DFT results

MoPd4 (No. 87), +3% equibiaxial strain in (001) / r²SCAN / V/N 15.1 Å³/atom
Nb4Mo (No. 87), -1% equibiaxial strain in (001) / GGA-PBEsol / V/N 16.9 Å³/atom
ZnGa2GeO6 (No. 164) / HSE06+D3(BJ) (remark: doubtful: it includes the strain energy of another functional's geometry) / heat of formation -1.71 eV per atom
BeHg3Te4 (No. 115) / revTPSS / V/N 31.9 Å³/atom
SnCl3Br (No. 31), P = 4.5 GPa / HSE06+D3 / a 7.095 Å / unit-cell parameter b 6.233 Å / c lattice constant 5.877 Å / calculated density 3.897 g/cc / average nearest-neighbor distance 2.304 Å / minimum distance from Cl to its nearest neighbors 2.279 Å
Li3TaS4 (No. 215) / GGA-PBEsol / heat of formation -1.15 eV per atom
Al3NP2 (No. 186) / GGA-PBEsol (remark: doubtful: the gap is so narrow that the bands may be crossed or inverted) / calculated band gap Eg 0.04 eV
CuAl2Ga3O8 (No. 160) / MACE-MPA-0 (machine-learned potential) / transverse wave speed cT in a polycrystalline solid 3.827 km/s / Debye temperature from elastic constants 586.5 K
Ti4AlAsN2 (No. 187) / PET-MAD-S 1.6 (machine-learned potential) / softest optical mode frequency at q = 0 (negative if unstable) 122.9 cm⁻¹
RbHS (No. 160), P = 3 GPa / RPA@r²SCAN / enthalpy with the Cmcm phase taken as zero 10.83 meV/atom
Sc2Zr3N4 (No. 164) / GGA-PBEsol / V/N 12.8 Å³/atom
HfS2 (P63mc) / rVV10 / calculated direct band gap 1.844 eV